At the PBEsol level, rhombohedral Li7 O6 Zr1 (space group R3) shows a density of states within about 0.4 eV of the Fermi level of 0.397 states/eV per atom.
According to r2SCAN+D4, orthorhombic Hg1 Sb1 (space group Pbca) has a density of states within about 0.4 eV of the Fermi level of 0.105 states/eV per atom.
At the PBE level, orthorhombic N3 Nb1 Ta1 Zr1 (space group Amm2) (uniaxially strained by +1.5% along [100]) shows a density of states within about 0.4 eV of the Fermi level of 0.324 states/eV per atom.
At the LDA level, SnPbSi2Ge4 (space group Pm) shows a density of states within about 0.4 eV of the Fermi level of 0.106 states/eV per atom.
At the PBEsol level, monoclinic Cu5 In3 O4 (space group C2/m) shows a density of states within about 0.4 eV of the Fermi level of 0.211 states/eV per atom.
At the AM05 level, trigonal C1 N2 Ta6 (space group P312) shows a density of states within about 0.4 eV of the Fermi level of 0.309 states/eV per atom.
According to PBE, tetragonal Bi2 Pt8 Te1 (space group P4/mmm) (at 4.5 GPa) has a density of states within about 0.4 eV of the Fermi level of 0.410 states/eV per atom.
According to PBE, tetragonal Hf3 Nb1 O8 (space group I-42m) (remark: doubtful: the average over energy may be far from the value at the Fermi level itself, and can even change the other way) has a density of states within about 0.4 eV of the Fermi level of 0.340 states/eV per atom.
At the revTPSS level, hexagonal ordered RuSn0.5Si0.5 (space group P-6m2) (at the lattice parameters of Fe2SnSi) shows a density of states within about 0.4 eV of the Fermi level of 1.056 states/eV per atom.
At the rSCAN level, hexagonal Nb1 S8 W3 (space group P-6m2) shows a density of states within about 0.4 eV of the Fermi level of 0.182 states/eV per atom.
According to vdW-DF-cx, monoclinic Ni3 Pt1 Si4 Ti4 (space group Pm) ((001)-plane biaxial strain: +2.4%) (remark: doubtful: the average over energy may be far from the value at the Fermi level itself, and can even change the other way) has a density of states within about 0.4 eV of the Fermi level of 0.560 states/eV per atom.
According to vdW-DF-cx, TaMo3S7Te (space group Cm) has a density of states within about 0.4 eV of the Fermi level of 0.262 states/eV per atom.
At the optB88-vdW level, trigonal Br1 Cu2 P1 (space group P3m1) (remark: doubtful: the k-mesh, or the interpolation on it, may be too coarse) shows a density of states within about 0.4 eV of the Fermi level of 0.435 states/eV per atom.
According to r2SCAN, cubic NbTe2 (niobium ditelluride) (space group Pa-3) (at the lattice parameters of ReTe2) has a density of states within about 0.4 eV of the Fermi level of 1.028 states/eV per atom.
At the LDA level, trigonal Mo1 S4 V1 (space group P-3m1) shows a density of states within about 0.4 eV of the Fermi level of 0.361 states/eV per atom, a spin polarisation near the Fermi level of -7.82 % and a largest spin moment on one atom of 0.351 μB.
According to PBE, monoclinic C1 Ge11 (space group Cm) has a density of states within about 0.4 eV of the Fermi level of 0.112 states/eV per atom.
At the SCAN level, orthorhombic As2 Nb5 P4 Ta1 (space group Imm2) (ε = +1% along [001], all other strain components zero) shows a density of states within about 0.4 eV of the Fermi level of 0.235 states/eV per atom.
According to PBEsol, Ti2Rh5Ni2Al5 (space group P4mm) has a density of states within about 0.4 eV of the Fermi level of 0.584 states/eV per atom.
In experiments on Mn3GaN (cubic, Pm-3m), the ordered moment is 2.34 μB (for Mn, 4.2 K). According to PBE, Mn3GaN (space group Pm-3m) (spins alternating (111) planes) has a density of states within about 0.4 eV of the Fermi level of 0.756 states/eV per atom and a largest spin moment on one atom of 1.290 μB.
At the r2SCAN level, trigonal Al4 As4 Bi1 In2 P1 (space group P3m1) (at 4.5 GPa) shows a density of states within about 0.4 eV of the Fermi level of 0.118 states/eV per atom.
At the LDA level, ScTaInC (space group P-6m2) shows a density of states within about 0.4 eV of the Fermi level of 0.379 states/eV per atom.
At the PBEsol level, monoclinic C6 Nb3 Ta1 V2 (space group C2/m) shows a density of states within about 0.4 eV of the Fermi level of 0.424 states/eV per atom.
According to PBE, monoclinic Nb2 O8 Ta1 V1 (space group P2/m) (uniaxially strained by +1% along [100]) (remark: doubtful) has a density of states within about 0.4 eV of the Fermi level of 0.571 states/eV per atom, a largest spin moment on one atom of 0.177 μB and an energy relative to the unstrained cell of 0.413 meV/atom.
At the LDA level, WMoP2I2 (space group Pmc21) shows a density of states within about 0.4 eV of the Fermi level of 0.596 states/eV per atom.
According to PBE, NiCo2S4 (space group Fd-3m) (+3% uniaxial strain along [001]) has a density of states within about 0.4 eV of the Fermi level of 0.553 states/eV per atom.
At the LDA level, orthorhombic Al2 B4 N3 Sb3 (space group Amm2) shows a density of states within about 0.4 eV of the Fermi level of 0.211 states/eV per atom.
At the PW91 level, monoclinic ordered Co2Ge0.25Si0.75 (space group Pm) shows a density of states within about 0.4 eV of the Fermi level of 0.974 states/eV per atom, a spin polarisation near the Fermi level of -8.81 % and a largest spin moment on one atom of 0.404 μB.
According to PBEsol, monoclinic Nb6C5 (space group C2/m) (+4.5% biaxial strain in the (010) plane) has a density of states within about 0.4 eV of the Fermi level of 0.353 states/eV per atom, an energy relative to the unstrained cell of 71.55 meV/atom and a mean in-plane stress, positive in tension of 19.94 GPa.
According to r2SCAN, trigonal Hf2 N6 Ta1 Zr3 (space group P3m1) ((0001)-plane biaxial strain: -3%) has a density of states within about 0.4 eV of the Fermi level of 0.296 states/eV per atom, an energy relative to the unstrained cell of 42.70 meV/atom and a mean in-plane stress, positive in tension of -20.39 GPa.
According to PBE, beta-tantalum metal (space group P4_2/mnm) ((001)-plane biaxial strain: -0.5%) has a density of states within about 0.4 eV of the Fermi level of 0.885 states/eV per atom, an energy relative to the unstrained cell of 0.887 meV/atom and a mean in-plane stress, positive in tension of -1.435 GPa.
At the WC level, orthorhombic Ca2 Ge1 Zn1 (space group Fmmm) shows a density of states within about 0.4 eV of the Fermi level of 0.448 states/eV per atom.
According to LDA, Pd2Te2SeS (space group P3m1) (P3m1 order with 38% unlike pairs) has a density of states within about 0.4 eV of the Fermi level of 0.444 states/eV per atom and an energy relative to the P3m1 order with 50% unlike pairs of 9.973 meV/atom.